Relaxed structures from a DFT study of a Si dangling bond (backed by two Si and one Ge, a model of the Pb1 centre) near the interface of SiO2 on Si0.5Ge0.5(001) strained to Si

They can include metastable forms and reference structures, such as a clean host or a free molecule. Learned potentials proposed many of the starting structures, and made any amorphous part.

A reaction's end (Ge44H7O70Si89, net moment 1 μB), relaxed in r2SCAN:
210
Lattice="10.8886 0 0 0 10.8886 0 0.5626 0.159 30.5215" pbc="T T T"
O 2.854 8.163 0.13
O 8.372 2.669 0.252
Si 4.389 4.15 0.635
Si 1.681 7.089 0.582
Si 3.93 9.324 0.614
Si 1.306 1.253 0.708
Si 9.131 9.106 0.742
Si 7.277 1.544 0.765
Si 9.436 3.788 0.839
Si 7.49 7.354 0.757
Si 2.787 5.398 1.866
Ge 5.609 8.234 1.939
Ge 5.713 2.802 2.049
Si 8.299 5.5 1.994
Ge 0.129 8.234 1.961
Si 2.802 10.883 1.992
Si 8.272 10.823 2.117
Ge 0.095 2.642 2.179
Ge 4.193 6.769 3.303
Ge 4.206 1.391 3.355
Si 1.522 4.09 3.398
Ge 9.701 6.795 3.426
Si 1.481 9.558 3.424
Si 7.01 4.165 3.473
Si 6.867 9.557 3.482
Ge 9.61 1.27 3.56
Si 2.863 8.18 4.74
Si 2.877 2.768 4.787
Ge 5.543 5.438 4.83
Si 8.294 8.195 4.793
Si 8.309 2.769 4.855
Ge 0.157 5.401 4.853
Ge 0.137 10.811 4.927
Ge 5.518 10.901 4.869
Ge 1.54 1.384 6.223
Ge 6.948 1.4 6.246
Si 4.181 4.088 6.236
Ge 1.555 6.823 6.213
Ge 6.961 6.828 6.222
Si 4.141 9.514 6.218
Si 9.649 4.071 6.26
Si 9.599 9.489 6.27
Si 2.854 5.425 7.64
Si 8.285 5.413 7.623
Ge 5.562 8.216 7.632
Ge 11.023 8.174 7.642
Si 2.828 10.857 7.631
Si 8.274 10.869 7.641
Ge 0.147 2.742 7.661
Ge 5.571 2.778 7.658
Ge 4.17 1.363 9.019
Si 1.529 4.082 9.049
Ge 9.632 6.775 9.034
Si 1.495 9.532 9.05
Ge 9.621 1.35 9.062
Si 6.967 4.101 9.064
Ge 4.189 6.811 9.057
Si 6.93 9.554 9.051
Si 2.867 2.748 10.444
Ge 11.015 5.383 10.448
Si 8.278 8.179 10.397
Si 8.295 2.758 10.468
Ge 5.581 5.422 10.478
Si 2.84 8.21 10.451
Ge 11.002 10.842 10.48
Ge 5.541 10.897 10.455
Ge 1.526 6.773 11.838
Si 9.575 9.482 11.828
Ge 1.539 1.36 11.852
Ge 6.918 1.404 11.878
Si 4.196 4.072 11.87
Si 9.644 4.074 11.883
Ge 6.984 6.825 11.871
Si 4.151 9.576 11.856
Ge 10.93 8.088 13.199
Ge 5.57 8.26 13.206
Si 8.221 10.819 13.204
Ge 11.058 2.742 13.261
Si 2.884 5.413 13.265
Si 8.317 5.422 13.285
Si 2.83 10.88 13.32
Ge 5.55 2.791 13.357
Ge 9.608 1.28 14.534
Si 1.406 9.427 14.539
Ge 4.236 6.869 14.62
Si 1.565 4.077 14.675
Si 6.983 4.164 14.734
Si 6.9 9.547 14.688
Ge 4.164 1.386 14.792
Ge 9.625 6.755 14.776
Si 10.924 10.721 15.883
Si 8.314 2.669 15.978
Si 2.747 8.161 15.962
Ge 5.79 5.734 16.108
Si 8.268 8.242 16.085
Si 3.05 2.993 16.182
Ge 11.073 5.327 16.151
Ge 5.564 10.875 16.187
O 1.242 0.734 16.556
H 10.07 1.686 17.319
Si 10.105 3.404 17.301
Si 4.214 4.618 17.341
Si 7.261 1.151 17.425
Si 1.791 6.563 17.398
Si 3.925 9.581 17.367
Si 9.414 9.77 17.392
Si 0.947 1.832 17.713
O 2.404 2.566 17.682
Ge 6.917 7.201 17.759
O 3.042 5.63 17.908
O 8.319 10.885 17.933
H 3.039 10.518 18.108
O 4.997 3.996 18.631
O 6.794 2.025 18.733
O 1.094 7.221 18.714
O 9.998 9 18.722
O 9.962 3.615 18.92
Si 5.307 8.547 18.886
O 0.597 1.116 19.113
H 9.072 3.703 19.292
Si 6.292 3.419 19.382
O 7.541 4.491 19.404
O 9.563 6.458 19.453
Si 10.631 7.691 19.456
Si 7.986 6.075 19.642
O 5.905 9.855 19.705
O 4.759 7.521 20.055
Si 11.021 1.203 20.654
O 9.408 1.123 20.932
O 5.855 3.146 20.895
O 11.052 8.127 20.955
O 7.73 6.337 21.236
Si 5.662 10.414 21.21
O 4.688 0.807 21.295
O 0.697 2.572 21.256
O 0.761 10.75 21.332
O 3.284 2.976 21.546
Si 4.575 7.68 21.664
Si 4.743 2.357 21.761
O 7.088 10.882 21.779
O 1.614 4.965 21.935
Si 10.965 9.414 21.934
O 3.053 7.279 22.033
Si 8.639 0.249 22.078
Si 1.81 3.346 22.114
O 4.959 9.212 22.053
O 9.385 9.704 22.182
O 5.534 6.69 22.498
Si 7.03 6.124 22.689
Si 2.362 6.065 22.853
O 7.018 4.564 23.145
O 5.257 2.53 23.288
O 0.808 9.111 23.332
O 8.743 1.01 23.494
O 1.577 2.841 23.628
O 3.522 5.238 23.627
O 7.735 6.978 23.872
O 1.387 6.655 23.991
Si 6.247 3.511 24.119
H 2.033 3.27 24.36
Si 0.694 8.017 24.508
O 10.052 7.685 24.807
Si 8.137 1.218 24.971
O 7.255 2.577 24.965
O 5.385 4.373 25.186
Si 3.963 5.127 25.168
Si 8.592 7.204 25.226
O 7.243 10.805 25.397
O 2.791 4.22 25.836
O 4.079 6.588 25.832
O 1.378 8.579 25.84
O 9.384 1.434 25.977
O 8.684 5.794 26.035
O 7.982 8.37 26.181
O 5.469 8.849 26.196
Si 6.916 9.57 26.407
H 2.824 10.594 26.358
O 0.796 2.694 26.665
Si 4.589 7.68 26.917
Si 2.171 9.429 26.962
Si 10.191 2.227 27.125
Si 2.07 3.57 27.128
O 9.377 3.592 27.478
Si 8.982 5.169 27.501
O 3.303 8.417 27.575
O 3.152 2.617 27.851
O 5.305 4.178 27.929
O 6.943 10.197 27.909
O 5.471 6.858 28.011
O 1.66 4.777 28.109
O 1.131 9.947 28.094
O 10.21 6.021 28.165
O 10.37 1.172 28.35
O 5.419 1.472 28.252
O 7.636 5.331 28.378
Si 4.601 2.837 28.528
Si 6.048 5.463 28.609
Si 6.182 0.241 28.991
Si 0.597 5.538 29.053
Si 11.031 10.764 29.079
O 9.914 9.749 29.685
O 1.402 6.741 29.776
H 7.75 7.287 29.847
O 5.112 10.217 29.804
O 7.263 0.913 29.979
O 4.448 3.134 30.115
O 10.91 4.483 30.122
H 2.436 2.31 30.226
O 5.748 5.407 30.209
O 0.936 0.35 30.401

A reaction's end (Ge44H7O70Si89, net moment 1 μB), relaxed in r2SCAN:
210
Lattice="10.8886 0 0 0 10.8886 0 0.5626 0.159 30.5215" pbc="T T T"
O 2.858 8.155 0.139
O 8.367 2.668 0.255
Si 4.392 4.142 0.637
Si 1.686 7.077 0.585
Si 3.927 9.318 0.63
Si 1.312 1.231 0.708
Si 9.13 9.104 0.746
Si 7.276 1.538 0.764
Si 9.44 3.781 0.837
Si 7.494 7.348 0.76
Si 2.794 5.393 1.871
Ge 5.614 8.228 1.944
Si 8.306 5.494 1.995
Ge 0.131 8.227 1.959
Si 2.805 10.876 2.009
Ge 5.713 2.793 2.053
Si 8.273 10.819 2.12
Ge 0.099 2.63 2.172
Ge 4.198 6.764 3.308
Ge 4.21 1.386 3.365
Si 1.526 4.08 3.395
Ge 9.705 6.791 3.429
Si 1.481 9.55 3.43
Si 7.013 4.159 3.473
Si 6.871 9.552 3.486
Ge 9.614 1.265 3.56
Si 2.869 8.176 4.744
Si 2.881 2.766 4.793
Ge 5.55 5.435 4.833
Si 8.3 8.192 4.796
Si 8.315 2.765 4.856
Ge 0.165 5.396 4.852
Ge 0.138 10.809 4.93
Ge 5.526 10.897 4.875
Ge 1.54 1.384 6.228
Ge 6.957 1.396 6.25
Si 4.188 4.086 6.24
Ge 1.562 6.818 6.216
Ge 6.967 6.825 6.225
Si 4.147 9.511 6.222
Si 9.657 4.069 6.26
Si 9.605 9.487 6.275
Si 2.864 5.426 7.645
Si 8.294 5.41 7.622
Ge 0.144 8.172 7.644
Ge 5.571 8.216 7.637
Si 2.832 10.856 7.63
Si 8.284 10.869 7.647
Ge 0.152 2.748 7.67
Ge 5.579 2.776 7.659
Ge 4.173 1.362 9.017
Ge 9.644 6.769 9.033
Ge 9.626 1.354 9.07
Si 1.54 4.089 9.059
Si 6.978 4.099 9.063
Ge 4.198 6.813 9.065
Si 1.504 9.533 9.051
Si 6.943 9.553 9.056
Si 2.88 2.751 10.448
Si 8.297 8.175 10.396
Ge 5.545 10.898 10.449
Si 8.297 2.76 10.479
Ge 5.597 5.423 10.476
Ge 11.029 5.393 10.461
Si 2.849 8.216 10.457
Ge 11.02 10.851 10.48
Si 9.592 9.49 11.819
Ge 1.556 1.367 11.86
Ge 6.899 1.411 11.881
Si 4.21 4.079 11.871
Si 9.66 4.073 11.887
Ge 1.532 6.795 11.856
Ge 7.005 6.82 11.868
Si 4.165 9.581 11.861
Ge 10.96 8.143 13.223
Ge 5.583 8.25 13.197
Si 8.208 10.809 13.172
Ge 11.065 2.736 13.274
Si 2.899 5.421 13.262
Si 8.341 5.423 13.288
Si 2.864 10.902 13.33
Ge 5.543 2.802 13.381
Ge 9.599 1.248 14.498
Ge 4.267 6.856 14.622
Si 1.464 9.467 14.577
Si 1.585 4.08 14.671
Si 7.013 4.151 14.735
Si 6.91 9.539 14.671
Ge 4.155 1.408 14.847
Ge 9.642 6.793 14.757
Si 10.931 10.745 15.878
Si 8.368 2.67 15.962
Si 2.814 8.176 15.972
Ge 11.122 5.412 16.106
Ge 5.816 5.712 16.113
Si 8.262 8.235 16.083
Ge 5.618 10.889 16.174
Si 2.997 3.007 16.257
O 1.02 0.959 16.595
Si 10.016 3.674 17.241
Si 7.321 1.157 17.411
Si 4.25 4.603 17.372
Si 1.851 6.589 17.402
Si 3.995 9.601 17.369
Si 9.443 9.746 17.371
O 2.231 2.718 17.739
Si 0.734 2.067 17.75
Ge 6.958 7.164 17.782
O 3.09 5.644 17.922
O 8.418 10.925 17.913
H 3.075 10.555 18.054
O 5.071 4.003 18.649
O 6.805 1.983 18.721
O 1.144 7.223 18.725
O 10.002 8.948 18.696
Si 5.363 8.552 18.901
O 11.18 1.225 19.059
Si 6.381 3.399 19.375
O 7.653 4.424 19.376
Si 10.661 7.666 19.447
O 9.642 6.391 19.468
Si 8.062 5.99 19.639
O 5.974 9.845 19.739
O 4.769 7.537 20.055
Si 10.931 1.251 20.65
O 5.928 3.125 20.889
O 11.063 8.138 20.942
O 9.352 1.211 21.045
O 0.713 2.615 21.177
O 7.757 6.282 21.222
Si 5.668 10.426 21.227
O 4.682 0.816 21.262
O 0.715 10.786 21.254
O 3.322 3.017 21.447
Si 4.769 2.369 21.716
Si 4.588 7.691 21.662
O 1.627 4.987 21.893
Si 10.944 9.443 21.889
O 7.056 10.92 21.863
Si 1.854 3.372 22.016
O 3.063 7.298 22.03
Si 8.612 0.263 22.148
O 4.951 9.226 22.06
O 9.362 9.715 22.128
O 5.554 6.697 22.483
Si 7.043 6.103 22.675
Si 2.349 6.093 22.834
O 6.995 4.555 23.154
O 5.206 2.553 23.264
O 0.79 9.169 23.293
O 1.636 2.835 23.537
O 8.767 0.93 23.599
O 3.484 5.262 23.633
O 1.325 6.688 23.929
O 7.761 6.962 23.85
H 10.809 3.32 24.094
Si 6.216 3.503 24.117
H 2.166 3.195 24.26
O 9.952 3.651 24.404
H 10.048 4.606 24.444
Si 0.677 8.071 24.467
O 10.036 7.758 24.8
Si 8.089 1.204 25.032
O 7.179 2.538 24.972
O 5.352 4.372 25.179
Si 3.927 5.117 25.172
Si 8.587 7.231 25.216
O 7.158 10.8 25.419
O 2.758 4.174 25.803
O 1.401 8.617 25.783
O 4.02 6.564 25.866
O 8.733 5.825 26.025
O 9.279 1.375 26.11
O 7.935 8.367 26.171
O 5.418 8.826 26.213
Si 6.862 9.558 26.42
H 2.835 10.611 26.39
O 0.778 2.642 26.666
Si 4.536 7.665 26.94
Si 2.15 9.444 26.955
Si 2.041 3.541 27.113
Si 10.158 2.233 27.151
O 9.382 3.617 27.513
Si 8.986 5.191 27.499
O 3.25 8.409 27.589
O 3.14 2.616 27.849
O 5.297 4.171 27.928
O 6.907 10.168 27.928
O 5.419 6.851 28.038
O 1.626 4.766 28.07
O 1.076 9.954 28.055
O 10.2 6.044 28.191
O 5.406 1.467 28.256
O 7.616 5.366 28.336
O 10.376 1.215 28.411
Si 4.588 2.834 28.528
Si 6.034 5.461 28.607
Si 6.166 0.237 29.001
Si 0.595 5.531 29.049
Si 11.021 10.774 29.084
O 9.903 9.758 29.692
O 1.425 6.718 29.772
O 5.093 10.227 29.824
H 7.752 7.279 29.851
O 7.256 0.91 29.979
O 4.436 3.134 30.114
O 10.918 4.473 30.121
H 2.438 2.286 30.222
O 5.765 5.388 30.212
O 0.969 0.304 30.401

A reaction's end (Ge44H7O70Si89, net moment 1 μB), relaxed in r2SCAN:
210
Lattice="10.8886 0 0 0 10.8886 0 0.5626 0.159 30.5215" pbc="T T T"
O 2.855 8.157 0.139
O 8.371 2.666 0.255
Si 4.384 4.143 0.634
Si 1.683 7.083 0.59
Si 3.928 9.317 0.63
Si 1.308 1.238 0.71
Si 7.276 1.54 0.766
Si 9.437 3.782 0.845
Si 7.49 7.349 0.763
Si 9.13 9.101 0.751
Si 2.789 5.393 1.873
Ge 5.612 8.229 1.948
Ge 5.712 2.799 2.049
Si 8.302 5.496 1.998
Ge 0.131 8.23 1.966
Si 2.805 10.879 2.004
Si 8.273 10.821 2.122
Ge 0.097 2.633 2.18
Ge 4.196 6.765 3.311
Ge 4.21 1.39 3.361
Si 1.523 4.084 3.4
Ge 9.704 6.794 3.43
Si 1.482 9.554 3.43
Si 7.011 4.161 3.474
Si 6.87 9.555 3.488
Ge 9.613 1.266 3.566
Si 2.869 8.18 4.746
Si 2.882 2.769 4.792
Ge 5.549 5.437 4.836
Si 8.3 8.196 4.797
Si 8.313 2.77 4.859
Ge 0.163 5.402 4.854
Ge 0.143 10.81 4.934
Ge 5.525 10.904 4.873
Ge 1.548 1.384 6.229
Si 4.187 4.088 6.241
Ge 1.56 6.823 6.217
Ge 6.969 6.829 6.226
Si 4.149 9.517 6.222
Ge 6.955 1.402 6.252
Si 9.654 4.077 6.26
Si 9.605 9.49 6.276
Si 2.861 5.43 7.643
Si 8.295 5.419 7.63
Ge 0.143 8.177 7.647
Ge 5.573 8.222 7.633
Si 2.844 10.864 7.639
Si 8.284 10.875 7.646
Ge 0.152 2.748 7.657
Ge 5.579 2.782 7.664
Ge 4.189 1.366 9.036
Si 1.537 4.082 9.046
Ge 9.644 6.781 9.045
Si 1.505 9.541 9.049
Ge 9.626 1.365 9.063
Si 6.976 4.106 9.067
Ge 4.199 6.819 9.056
Si 6.944 9.557 9.054
Si 2.877 2.758 10.448
Ge 11.025 5.376 10.45
Si 2.854 8.221 10.447
Si 8.294 8.194 10.406
Si 8.296 2.764 10.479
Ge 5.594 5.434 10.476
Ge 5.57 10.901 10.471
Ge 11.021 10.867 10.471
Ge 1.544 6.773 11.821
Si 9.59 9.526 11.819
Ge 1.554 1.373 11.86
Ge 6.937 1.408 11.912
Si 4.206 4.088 11.866
Si 9.648 4.077 11.891
Ge 6.997 6.834 11.871
Si 4.166 9.583 11.858
Ge 10.953 8.12 13.145
Ge 5.584 8.268 13.208
Si 8.276 10.852 13.25
Ge 11.061 2.743 13.271
Si 2.907 5.437 13.266
Si 8.322 5.428 13.288
Si 2.856 10.896 13.323
Ge 5.533 2.797 13.361
Si 1.459 9.4 14.505
Ge 9.685 1.284 14.624
Ge 4.27 6.875 14.643
Si 1.574 4.095 14.651
Si 6.982 4.147 14.723
Ge 9.639 6.828 14.711
Si 6.91 9.565 14.681
Ge 4.153 1.405 14.834
Si 11.003 10.623 15.902
Si 8.352 2.728 15.998
Si 2.812 8.202 15.983
Ge 11.121 5.461 16.05
Ge 5.802 5.699 16.121
Si 8.246 8.233 16.072
Si 2.986 3.013 16.21
Ge 5.619 10.913 16.191
O 1.344 0.456 16.744
H 10.681 2.289 16.938
Si 9.564 4.235 17.297
Si 7.319 1.191 17.436
Si 4.213 4.604 17.366
Si 1.825 6.611 17.39
Si 4.015 9.603 17.39
Si 9.415 9.733 17.373
Si 0.893 1.691 17.701
O 2.2 2.635 17.657
Ge 6.972 7.139 17.775
O 3.042 5.635 17.913
O 8.423 10.947 17.902
H 3.179 10.524 18.203
O 5.011 3.976 18.643
O 10.223 3.681 18.723
O 1.093 7.208 18.721
O 9.938 8.926 18.714
O 6.798 2 18.757
Si 5.375 8.516 18.891
O 0.39 1.08 19.092
Si 6.31 3.398 19.411
H 10.431 4.363 19.372
O 7.547 4.457 19.485
Si 10.634 7.671 19.475
O 9.624 6.378 19.557
Si 8.013 6.018 19.682
O 5.968 9.811 19.743
O 4.771 7.496 20.041
Si 10.929 1.21 20.657
O 5.819 3.109 20.906
O 9.333 1.134 20.988
O 11.067 8.155 20.954
O 0.649 2.6 21.179
Si 5.652 10.379 21.233
O 4.665 0.766 21.287
O 7.734 6.341 21.265
O 0.716 10.789 21.35
O 3.24 2.92 21.548
Si 4.56 7.646 21.646
Si 4.71 2.315 21.761
O 1.591 4.949 21.892
Si 10.949 9.432 21.943
O 7.045 10.86 21.871
O 3.031 7.249 21.996
Si 8.601 0.23 22.13
Si 1.767 3.328 22.081
O 4.928 9.175 22.054
O 9.364 9.69 22.188
O 5.504 6.648 22.488
Si 7.004 6.097 22.698
Si 2.33 6.049 22.823
O 6.991 4.533 23.141
O 5.216 2.498 23.291
O 0.799 9.128 23.337
O 8.746 0.975 23.55
O 1.482 2.832 23.588
O 3.474 5.217 23.612
O 1.341 6.648 23.944
O 7.677 6.949 23.901
Si 6.211 3.484 24.113
H 1.948 3.234 24.329
Si 0.66 8.007 24.488
O 10.01 7.689 24.759
Si 8.106 1.204 25.008
O 7.217 2.556 24.97
O 5.346 4.355 25.17
Si 3.925 5.11 25.152
Si 8.569 7.192 25.228
O 7.21 10.792 25.424
O 2.754 4.202 25.821
O 4.048 6.571 25.818
O 1.335 8.532 25.842
O 9.339 1.43 26.029
O 8.701 5.789 26.042
O 7.967 8.354 26.193
O 5.448 8.827 26.2
H 2.785 10.555 26.317
Si 6.893 9.548 26.424
O 0.776 2.679 26.672
Si 4.559 7.658 26.908
Si 2.136 9.4 26.946
Si 2.051 3.558 27.126
Si 10.173 2.224 27.154
O 9.374 3.597 27.507
Si 8.98 5.174 27.514
O 3.273 8.396 27.563
O 3.143 2.613 27.846
O 5.307 4.159 27.925
O 6.923 10.17 27.927
O 5.439 6.836 28.004
O 1.647 4.77 28.104
O 1.108 9.937 28.078
O 10.203 6.026 28.187
O 5.406 1.457 28.255
O 10.368 1.175 28.381
O 7.624 5.343 28.374
Si 4.592 2.826 28.527
Si 6.035 5.453 28.605
Si 6.172 0.232 29.001
Si 0.595 5.534 29.06
Si 11.029 10.753 29.086
O 9.911 9.741 29.693
O 1.409 6.732 29.781
O 5.103 10.217 29.821
H 7.749 7.284 29.853
O 7.259 0.911 29.979
O 4.438 3.128 30.113
O 10.915 4.475 30.129
H 2.433 2.295 30.225
O 5.739 5.398 30.205
O 0.954 0.321 30.402

A reaction's end (Ge44H7O70Si89, net moment 1 μB), relaxed in HSE06:
210
Lattice="10.8886 0 0 0 10.8886 0 0.5626 0.159 30.5215" pbc="T T T"
O 2.866 8.146 0.16
O 8.365 2.668 0.278
Si 4.398 4.15 0.641
Si 1.695 7.07 0.601
Si 3.932 9.309 0.649
Si 1.32 1.211 0.715
Si 7.276 1.536 0.776
Si 7.507 7.343 0.783
Si 9.14 9.104 0.758
Si 9.441 3.775 0.856
Si 2.807 5.395 1.886
Si 8.31 5.488 2.016
Ge 0.136 8.221 1.971
Ge 5.623 8.22 1.958
Si 2.801 10.857 2.025
Ge 5.709 2.789 2.059
Si 8.274 10.815 2.128
Ge 0.11 2.619 2.177
Ge 4.204 6.763 3.323
Ge 4.207 1.38 3.371
Si 1.535 4.075 3.4
Ge 9.709 6.788 3.441
Si 1.483 9.538 3.448
Si 7.012 4.153 3.482
Si 6.877 9.549 3.495
Ge 9.617 1.261 3.566
Si 2.883 2.762 4.799
Ge 5.552 5.429 4.843
Si 2.873 8.17 4.756
Si 8.303 8.19 4.803
Si 8.317 2.762 4.86
Ge 0.172 5.389 4.856
Ge 0.138 10.803 4.939
Ge 5.526 10.894 4.879
Ge 1.542 1.38 6.233
Si 4.187 4.082 6.246
Ge 1.567 6.809 6.223
Ge 6.971 6.822 6.231
Si 4.149 9.508 6.228
Ge 6.96 1.391 6.253
Si 9.658 4.065 6.261
Si 9.603 9.482 6.282
Si 8.297 5.404 7.623
Ge 0.145 8.167 7.645
Ge 5.572 8.213 7.639
Si 2.834 10.851 7.633
Ge 0.152 2.744 7.672
Ge 5.581 2.772 7.661
Si 2.866 5.419 7.652
Si 8.284 10.864 7.65
Ge 4.175 1.359 9.018
Ge 9.645 6.765 9.033
Ge 9.625 1.351 9.072
Si 1.541 4.083 9.06
Si 6.981 4.095 9.062
Ge 4.198 6.811 9.067
Si 1.505 9.528 9.05
Si 6.945 9.549 9.058
Si 2.881 2.748 10.446
Si 8.297 8.171 10.393
Ge 5.547 10.895 10.449
Si 8.296 2.757 10.478
Ge 5.6 5.419 10.473
Ge 11.03 5.39 10.46
Si 2.847 8.214 10.456
Ge 11.02 10.847 10.477
Si 9.59 9.486 11.813
Ge 1.557 1.362 11.857
Ge 6.899 1.408 11.883
Si 4.209 4.076 11.865
Si 9.657 4.071 11.882
Ge 1.533 6.791 11.857
Ge 7.005 6.817 11.865
Si 4.16 9.58 11.856
Ge 10.957 8.142 13.219
Ge 5.578 8.247 13.188
Si 8.21 10.801 13.167
Ge 11.063 2.735 13.263
Si 2.902 5.416 13.256
Si 8.339 5.419 13.281
Si 2.863 10.897 13.326
Ge 5.537 2.799 13.377
Ge 9.603 1.245 14.49
Ge 4.265 6.853 14.617
Si 1.464 9.465 14.573
Si 1.582 4.077 14.658
Si 7.008 4.152 14.724
Si 6.905 9.536 14.661
Ge 4.15 1.405 14.842
Ge 9.633 6.793 14.75
Si 8.362 2.667 15.939
Si 10.929 10.74 15.87
Si 2.813 8.173 15.967
Ge 11.123 5.413 16.085
Ge 5.816 5.713 16.107
Si 8.245 8.229 16.073
Si 2.986 3.005 16.246
Ge 5.615 10.884 16.164
O 1.016 0.931 16.615
Si 10.015 3.667 17.206
Si 9.43 9.74 17.347
Si 7.321 1.158 17.393
Si 4.243 4.598 17.358
Si 1.847 6.583 17.391
Si 3.996 9.596 17.364
Si 0.727 2.065 17.74
O 2.22 2.716 17.721
Ge 6.952 7.16 17.783
O 3.085 5.64 17.905
O 8.416 10.925 17.887
H 3.078 10.551 18.044
O 5.072 3.997 18.627
O 6.81 1.992 18.696
O 1.131 7.214 18.707
O 9.994 8.935 18.661
Si 5.358 8.553 18.902
O 11.161 1.266 19.067
Si 6.378 3.399 19.359
O 7.646 4.425 19.37
Si 10.655 7.667 19.429
O 9.636 6.396 19.471
Si 8.061 5.986 19.642
O 5.965 9.846 19.735
O 4.766 7.546 20.06
Si 10.926 1.276 20.656
O 5.917 3.118 20.866
O 11.064 8.163 20.911
O 9.352 1.235 21.066
O 0.712 2.632 21.187
O 7.76 6.269 21.225
Si 5.667 10.429 21.221
O 0.71 10.805 21.241
O 4.678 0.814 21.255
O 3.318 3.015 21.444
Si 4.765 2.367 21.703
Si 4.596 7.7 21.665
O 7.057 10.925 21.845
O 1.64 4.997 21.898
Si 10.942 9.46 21.864
Si 1.858 3.382 22.02
O 3.075 7.304 22.036
Si 8.608 0.268 22.146
O 4.955 9.234 22.06
O 9.361 9.726 22.102
O 5.57 6.717 22.485
Si 7.049 6.105 22.678
Si 2.351 6.107 22.838
O 5.206 2.55 23.246
O 6.974 4.561 23.159
O 0.782 9.183 23.268
O 1.641 2.846 23.538
O 8.752 0.903 23.61
O 3.477 5.279 23.648
O 1.318 6.711 23.916
O 7.779 6.95 23.854
H 10.806 3.324 24.062
Si 6.203 3.497 24.11
H 2.163 3.206 24.262
O 9.944 3.654 24.346
H 10.044 4.602 24.427
Si 0.675 8.095 24.451
O 10.038 7.789 24.8
Si 8.079 1.202 25.037
O 7.168 2.531 24.956
O 5.329 4.345 25.178
Si 3.92 5.113 25.182
Si 8.598 7.243 25.217
O 7.149 10.806 25.444
O 2.742 4.185 25.813
O 1.409 8.652 25.755
O 4.036 6.554 25.877
O 8.765 5.846 26.035
O 9.27 1.392 26.107
O 7.931 8.374 26.165
O 5.419 8.821 26.233
Si 6.857 9.56 26.434
H 2.846 10.624 26.411
O 0.774 2.643 26.679
Si 2.149 9.451 26.948
Si 4.533 7.66 26.95
Si 2.037 3.542 27.121
Si 10.153 2.234 27.155
O 9.385 3.624 27.512
Si 8.995 5.2 27.505
O 3.237 8.402 27.576
O 3.146 2.627 27.85
O 5.316 4.164 27.938
O 6.895 10.168 27.942
O 1.066 9.948 28.044
O 1.617 4.756 28.087
O 5.406 6.844 28.053
O 10.204 6.04 28.215
O 5.395 1.466 28.287
O 7.618 5.381 28.325
O 10.366 1.203 28.402
Si 4.588 2.84 28.538
Si 6.039 5.46 28.612
Si 6.162 0.236 29.02
Si 0.596 5.524 29.07
Si 11.019 10.768 29.079
O 9.912 9.754 29.705
O 1.437 6.699 29.794
H 7.771 7.263 29.876
O 5.101 10.227 29.852
O 7.255 0.911 29.991
O 4.42 3.159 30.117
O 10.913 4.476 30.143
H 2.485 2.258 30.248
O 5.782 5.383 30.216
O 0.975 0.309 30.384
